First-principles data

compound & system & functional & remark & change in adsorption energy relative to the clean surface (positive = weaker binding) [eV] \\
\hline
Ir(CH$_2$CHCH$_2$)$_3$ adsorbed on the Ir(111) surface precovered with 3.7 × 10^14 CH$_3$C/cm² & cell cross-section 1.61 nm^2 & rev-vdW-DF2 & this method missed its lab check on clean surfaces; it binds differently on the clean surface & 0.61 \\
atomic O adsorbed on Mo(110) precovered with 1.7 PhEt per nm² & 1.75 nm² cell, PhEt: ethylbenzene & r2SCAN+rVV10//rev-vdW-DF2 & the same calculation in rev-vdW-DF2 missed its lab check on clean surfaces; the search may have missed a lower arrangement of the layer; the clean surface's cell may differ in width & -0.07 \\
atomic O adsorbed on Ru(10-15) precovered with 5.9 O per nm² & 1.69 nm² cell & rev-vdW-DF2 & this method missed its lab check on clean surfaces; the search may have missed a lower arrangement of the layer; the clean surface's cell may differ in width & 0.78 \\
SiH4 adsorbed on Ni-terminated δ-Ni2Si(100) (axes b < a < c) precovered with 1.9 (EtCp) per nm² & 1.57 nm² cell & rev-vdW-DF2 & this method missed its lab check on clean surfaces; it may split as it lands; the clean surface's cell may differ in width & 0.37 \\
Rh(CH$_2$CHCH$_2$)$_3$ adsorbed on H-precovered Rh(111) with 12.7 H atoms per nm² & cell cross-section 1.57 nm^2 & r2SCAN+rVV10//rev-vdW-DF2 & the same calculation in rev-vdW-DF2 missed its lab check on clean surfaces; it may split as it lands; the slab's lower magnetic state isn't used & 0.16 \\
adsorbed MoO$_2$Cl$_2$ on tetragonal MoSi$_2$(112) (Si termination, 4.8 Cl/nm² preadsorbed) & cell cross-section 1.24 nm^2 & optB88-vdW//rev-vdW-DF2 & the same calculation in rev-vdW-DF2 missed its lab check on clean surfaces; the surface itself rearranges; the layer rearranges into a higher form than its reference, and a lower one may exist; an adsorbed state may be short-lived & 1.40 \\
Ni(dmap)2 adsorbed on Ni/Si-terminated NiSi(111) precovered with 2.6 Si per nm² & 1.54 nm² cell, dmap: 1-dimethylamino-2-propoxide & r2SCAN+rVV10//rev-vdW-DF2 & the same calculation in rev-vdW-DF2 missed its lab check on clean surfaces; an adsorbed state may be short-lived; it binds differently on the clean surface & 0.96 \\
AlH3(N(CH3)3) adsorbed on Al/Ni-terminated NiAl(110) precovered with 1.8 (Cp) per nm² & cell cross-section 1.64 nm^2 & rev-vdW-DF2 & this method missed its lab check on clean surfaces; the clean surface's cell may differ in width & 0.09 \\